V5Pd (Cmmm), -1.5% uniaxial strain along [001]
functional: DFT (r2SCAN)
distance from V to its farthest first-shell neighbor: 3.098 Å
strain averaged over the two transverse directions: 0.486 %

V₂MoO₈ (Cmm2, no. 35), +2% uniaxial strain along [001]
functional: DFT (r2SCAN)
distance from V to its farthest first-shell neighbor: 2.005 Å
strain averaged over the two transverse directions: -0.219 %

TaVNi₆ (Cmmm, no. 65), +2% uniaxial strain along [100]
functional: DFT (r2SCAN)
distance from V to its farthest first-shell neighbor: 2.560 Å
strain averaged over the two transverse directions: -0.554 %

NbVB8 (C2/m), at 12 GPa
functional: DFT (r2SCAN)
distance from V to its farthest first-shell neighbor: 2.285 Å
ΔV/V0: -4.382 %